{"formula": "cubic diamond (C)", "case": "substitutional W atom (W_C), charge 0, spin 1, about Td symmetry, nucleus: C with 3 C at 1.50 Å and 1 W at 1.87 Å, 1.87 Å from the atom with the most spin, mean of 4 alike", "xc": "PBEsol on HSE06 geometries", "carbon-13 contact hyperfine coupling [MHz]": -10.7, "axial component b of the carbon-13 hyperfine tensor (A∥ = a + 2b) [MHz]": 0.28, "atomic spin population (Voronoi partitioning) [electrons]": 0.053}
{"formula": "4H-SiC", "case": "P-Ti pair (P_C–Ti_Si), 4H polytype, charge 0, spin 1/2, on the quasi-cubic site of C and the quasi-cubic site of Si, about Cs symmetry, nucleus: C with 3 Si at 1.83 to 1.84 Å and 1 Ti at 2.04 Å, 2.04 Å from the atom with the most spin, mean of 2 alike", "xc": "DD-PBE0 on HSE06 geometries", "remark": "not fully relaxed", "carbon-13 contact hyperfine coupling [MHz]": -7.01, "axial component b of the carbon-13 hyperfine tensor (A∥ = a + 2b) [MHz]": 2.46, "atomic spin population (Voronoi partitioning) [electrons]": 0.028}